DFT results

Ba1 Na2 O1 (P4/nmm, #129)
functional: r2SCAN+rVV10
formation energy: -1.22 eV/atom

Mn1 O1 Sb1 Sm1 (P4/nmm, #129)
functional: DFT-r2SCAN
electron effective mass: 2.48 m_e

TiW2 (I4/mmm)
functional: linear response in PBEsol
electron-phonon coupling λ: 0.55

As1 Br2 Ga1 H2 (C222₁, #20)
functional: DFT-r2SCAN
density: 3.30 g/cm³
energy above competing phases: 16 meV/atom
cohesive energy: 2.63 eV/atom